First-principles data

Calculations on a neutral hafnium-site vacancy in YHfSb (No. 129) (24-atom supercell, referenced to the pure elements) with r2SCAN meta-GGA yield a formation energy of 1.3 eV.

With HSE06 hybrid DFT, we obtain for a neutral zinc antisite on the rhodium site in La2Rh3Zn (No. 166) (24-atom supercell, referenced to the pure elements) (remark: doubtful: it includes the strain energy of another functional's geometry) a formation energy of 0.9 eV.

Calculations on a neutral carbon interstitial defect in TiMo6CrN8 (No. 2) (32-atom supercell, referenced to the pure elements) with DFT (PBEsol) (remark: doubtful: it relaxed to a cell whose proportions differ from the given one's by over 8%) yield a formation energy of 3.8 eV.

Calculations on a neutral C interstitial in Hf2SnSb3 (P-4m2) (24-atom cell, from the pure elements) with r2SCAN meta-GGA yield a formation energy of 1.5 eV.

Calculations on a neutral tungsten-site vacancy in WCl4 (No. 12) (Cl-rich limit, 40-atom supercell) with MS-B86bl (remark: doubtful: it includes the strain energy of another functional's geometry) yield a formation energy of 0.6 eV.

With optB88-vdW, we obtain for neutral interstitial zirconium in Al4HfZr2C6 (No. 166) (52-atom supercell, referenced to the pure elements) (remark: doubtful: it includes the strain energy of another functional's geometry) a formation energy of 1.7 eV.

With PBEsol+D3, we obtain for a neutral phosphorus-site vacancy in BaSrPBr (No. 160) (28-atom supercell, referenced to the pure elements) (remark: doubtful: it includes the strain energy of another functional's geometry) a formation energy of 4.2 eV.

With MACE-MPA-0 (machine-learned potential), we obtain for a neutral aluminum antisite on the bismuth site in AlBiO4 (No. 65) (24-atom supercell, referenced to the pure elements) a formation energy of -2.9 eV.

With HSE06 hybrid DFT, we obtain for a neutral selenium antisite on the germanium site (site 6 of 6) in Ge6SSe4Te (No. 1) (24-atom supercell, referenced to the pure elements) (remark: doubtful: it includes the strain energy of another functional's geometry) a formation energy of 1.6 eV.

Calculations on a neutral potassium antisite on the rubidium site in RbKTl2Cl4 (No. 10) (32-atom supercell, referenced to the pure elements) with DFT (PBEsol) yield a formation energy of 0.0 eV.

Calculations on a neutral fluorine-site vacancy (site 6 of 6) in a sheet of MnTa2F12 (30-atom supercell, referenced to the pure elements) with r2SCAN+rVV10 yield a formation energy of 5.8 eV.

Calculations on a neutral nickel antisite on the hafnium site (14-fold site) in HfPdNiAl (No. 187) (32-atom supercell, referenced to the pure elements) with r2SCAN+rVV10 yield a formation energy of 2.8 eV.

Calculations on a neutral aluminum antisite on the vanadium site (site 2 of 2) in V4InAlC2 (No. 187) (32-atom supercell, referenced to the pure elements) with HSE06 hybrid DFT (remark: doubtful: it includes the strain energy of another functional's geometry) yield a formation energy of 1.5 eV.

With optB86b-vdW, we obtain for a neutral Ti-on-Ta antisite in Sr2TiTaO6 (Fm-3m) (40-atom cell, from the pure elements) (remark: doubtful: it includes the strain energy of another functional's geometry) a formation energy of -1.4 eV.

With HSE06 hybrid DFT, we obtain for a neutral niobium-site vacancy (site 1 of 2) in ZrNb3N4 (No. 187) (32-atom supercell, referenced to the pure elements) (remark: doubtful: it includes the strain energy of another functional's geometry) a formation energy of 3.5 eV.

Calculations on a neutral tellurium antisite on the selenium site in Pb2SeTe (No. 129) (32-atom supercell, referenced to the pure elements) with SevenNet-l3i5 (machine-learned potential) yield a formation energy of 0.3 eV.